Computed values

When the monoclinic SnGeSiN4 (010) surface (space group P21/m) (6.2 Å thick) is calculated with DFT (PBE) (remark: doubtful: it includes the strain energy of another functional's geometry), the specific surface energy is 1.67 J/m².
When the cubic Ga2Cu (110) surface (space group Fm-3m) (10.2 Å thick) is calculated with rSCAN, the vacuum work function is 4.63 eV.